Task: estimate the scalar-relativistic ωB97M-V result for an isolated pair of neutral Cu and Pd atoms (lowest electronic state found, relative to the separate atoms) (remark: not checked against measurements).
Answer: interaction energy ΔE_int at 1.3 Å 33.63 eV, interaction energy ΔE_int at 1.4 Å 20.68 eV, interaction energy ΔE_int at 1.5 Å 12.42 eV, interaction energy ΔE_int at 1.6 Å 7.163 eV, interaction energy ΔE_int at 1.8 Å 1.739 eV and interaction energy ΔE_int at 2 Å -0.354 eV

Q: What does scalar-relativistic ωB97M-V give for the copper–lutetium neutral-atom pair in isolation (most stable electronic state found, E = 0 for the dissociated atoms) (remark: not checked against measurements)?
A: The interaction energy ΔE_int at 1.4 Å is 20.66 eV, the interaction energy ΔE_int at 1.5 Å is 12.86 eV, the interaction energy ΔE_int at 1.6 Å is 7.947 eV, the interaction energy ΔE_int at 1.8 Å is 2.532 eV, the interaction energy ΔE_int at 2 Å is -0.136 eV and the interaction energy ΔE_int at 2.2 Å is -1.444 eV.

Q: What does scalar-relativistic PBE0 give for an isolated pair of neutral P and Fe atoms (lowest electronic state found, relative to the separate atoms) (remark: not checked against measurements)?
A: The interaction energy ΔE_int at 0.5 Å is 782.7 eV, the interaction energy ΔE_int at 0.6 Å is 453.7 eV, the interaction energy ΔE_int at 0.7 Å is 271.1 eV, the interaction energy ΔE_int at 0.8 Å is 157.8 eV, the interaction energy ΔE_int at 0.9 Å is 92.62 eV and the interaction energy ΔE_int at 1 Å is 55.99 eV.

Task: estimate the scalar-relativistic ωB97M-V result for the carbon–molybdenum neutral-atom pair in isolation (most stable electronic state found, E = 0 for the dissociated atoms) (remark: not checked against measurements).
Answer: interaction energy ΔE_int at 0.125 Å 11572.0 eV, interaction energy ΔE_int at 0.15 Å 8359.8 eV, interaction energy ΔE_int at 0.2 Å 4906.0 eV, interaction energy ΔE_int at 0.25 Å 3162.8 eV, interaction energy ΔE_int at 0.3 Å 2094.9 eV and interaction energy ΔE_int at 0.35 Å 1426.8 eV